Simulation summary

trigonal Cu2Ni3Ru (space group P3m1, trigonal) was studied in PBEsol, where its bulk modulus B equals 220 GPa.